DFT results

When a loss peak (mostly the N-C stretch of CH3 bonded to N) in the infrared difference spectrum (after less before, reacting groups only, field normal to the surface, 20 cm-1 line width) of the step O-Hf(NEtMe)(OH)2* + H2O → O-Hf(OH)3* + HNEtMe (earlier: Hf(NEtMe)4 binds at O-H and loses NEtMe as HNEtMe, then H2O replaces the grafted group's NEtMe with OH, releasing HNEtMe (twice)) on alpha-cristobalite SiO2 (101) surface carrying 4.9 × 10¹⁴ single silanols/cm² (1.6 nm² cell) is calculated with r²SCAN+rVV10 (remark: such values missed their lab check in r2SCAN+rVV10; the product may have lower forms), the wave number (harmonic) is 990 cm-1.

We ran DFT-PBEsol on the band of the bend of OH bonded to two Hf (the higher in wavenumber of 2 such; one mode per cell) at the reacting site after the step O-H* + MoF6 → O-MoF5* + HF on OH-covered monoclinic HfO2(-111) (2.3 terminal OH nm⁻², 2.3 bridging OH nm⁻²) (1.3 nm² cell) (remark: such values missed their lab check in r2SCAN+rVV10; other bonds also changed, which the equation doesn't show; the product may have lower forms) and found that its wave number (harmonic) is 1124 cm-1.

When the band of the antisymmetric N-H stretch of hydrogen-bonded NH2 bonded to Si (one mode per cell) at the reacting site before the step N-H* + Hf(NMe2)4 → N-Hf(NMe2)3* + HNMe2 on amorphous Si3N4 with 4.3 NH2/nm² and 4.3 NH/nm² (1.2 nm² cell) is calculated with rev-vdW-DF2 (remark: such values missed their lab check in r2SCAN+rVV10; one small patch, and a learned potential made the glass), the wave number (harmonic) is 3533 cm-1.

We ran PBEsol at r²SCAN's lattice on a defect pair of a germanium atom occupying a zirconium lattice site and a carbon atom occupying an oxygen lattice site in m-ZrO2 (charge +4, at a 3-fold site of O, C1 symmetry, local vibrational mode: the 3rd highest of 3) (remark: its lab check passed, but had no case like this) and found that its wave number within the harmonic approximation is 860 cm-1.

When the band of the rock of CH3 bonded to three Ru (the lower in wavenumber of 2 such; one mode per cell) at the reacting site after the step AlMe3 → AlMe2* + Me* on Ru(0001) with 0.25 ML of O in hcp hollows, (2×2) (1.0 nm² cell) is calculated with r²SCAN+rVV10 (remark: such values missed their lab check in r2SCAN+rVV10; the product may have lower forms), the wave number (harmonic) is 604 cm-1 and the harmonic frequency with H replaced by D is 433 cm-1.

When the band of the umbrella of CH3 bonded to N (mixed with the antisymmetric deformation of CH3 bonded to N; 2 modes per cell) at the reacting site after the step SiMe3(NMe2) → SiMe3* + NMe2* on Mo(110) bearing 0.5 ML O at threefold hollow sites in a (2×1) arrangement (1.1 nm² cell) is calculated with rev-vdW-DF2 (remark: such values missed their lab check in r2SCAN+rVV10; the product may have lower forms), the intensity-weighted band center in the harmonic approximation is 1359 cm-1.

We ran PBEsol at r²SCAN's lattice on a defect pair of a nitrogen atom occupying an arsenic lattice site and arsenic on the gallium site in zinc blende GaAs in No. 216 (charge 0, C3v symmetry, local vibrational mode: the 2nd highest of 2) (remark: may lie within the host's longitudinal optical band) and found that its harmonic frequency calculated in the 64-atom host supercell with one k-point is 292 cm-1.

When the band of the antisymmetric Si-C stretch of CH3 bonded to Si (mixed with the rock of CH3 bonded to Si; 2 modes per cell) at the reacting site after the step SiMe3(NMe2) → SiMe3* + NMe2* on bare (0001) surface of α-Al2O3 (1.4 nm² cell) is calculated with r²SCAN+rVV10 (remark: such values missed their lab check in r2SCAN+rVV10; other bonds also changed, which the equation doesn't show; the product may have lower forms), the intensity-weighted band center in the harmonic approximation is 683 cm-1.

We ran RPBE at r²SCAN's lattice on a defect pair of a vacancy on the gallium sublattice and a boron atom occupying a gallium lattice site in hexagonal GaN (charge 0, C1 symmetry, local vibrational mode: the 2nd highest of 6) (remark: the ground state's spin is unsure; may lie within the host's longitudinal optical band) and found that its wave number within the harmonic approximation is 755 cm-1.

When the band of the rock of CH3 bonded to N (the highest in wavenumber of 3 such; one mode per cell) at the reacting site before the step SiMe3* → SiMe2* + Me* (earlier: SiMe3(NMe2) dissociates at its bond to NMe2) on bare iridium (111) substrate (1.0 nm² cell) is calculated with r²SCAN+rVV10 (remark: such values missed their lab check in r2SCAN+rVV10), the wave number (harmonic) is 1192 cm-1 and the harmonic frequency with H replaced by D is 1050 cm-1.

We ran rev-vdW-DF2 on the band of the Ge-H stretch of GeH bonded to three Si (one mode per cell) at the reacting site after the step H2O(g) → OH* + H* (at the two atoms of one dimer (bare Si and bare Ge)) on (2×1) Si(001) with H termination everywhere else (2.4 nm² cell) (remark: the product may have lower forms) and found that its wave number (harmonic) is 1988 cm-1.

When the band of the O-H stretch of hydrogen-bonded OH bonded to Ga and In (the higher in wavenumber of 2 such; one mode per cell) at the reacting site after the step O-H* + O-WF5* → (O)2WF4* + HF (earlier: WF6 binds at O-H and loses F as HF) on a-InGaZnO4 surface at a coverage of 6.9 OH/nm² (1.2 nm² cell) is calculated with DFT-PBEsol (remark: such values missed their lab check in r2SCAN+rVV10; one small patch, and a learned potential made the glass; the product may have lower forms), the wave number (harmonic) is 3442 cm-1.